At the r2SCAN on HSE06 geometries level, N on O's site next to N on O's site in rutile SnO2 [P42/mnm] (charge +2, spin 1, about C1 symmetry, nucleus: Sn with 4 O at 1.94 to 2.08 Å and 2 N at 2.12 to 2.41 Å, 2.12 Å from the atom with the most spin) (remark: the isotropic part lacks core polarization) shows a Fermi contact term of the ¹¹⁹Sn hyperfine interaction of -166 MHz and an anisotropic part (A∥ − a)/2 of the ¹¹⁹Sn hyperfine interaction of -24.2 MHz.